SrCa₃N₄H₂ (space group P1, triclinic) by BEEF-vdW => density of states within about 0.4 eV of the Fermi level 0.393 states/eV per atom, energy of mixing from Sr2N2H and Ca2N2H in the C2/c structure 5.252 meV/atom
Al₄BAs₃Sb₂ (space group R3m, rhombohedral), at 1 GPa by r2SCAN => volume 23 Å³/atom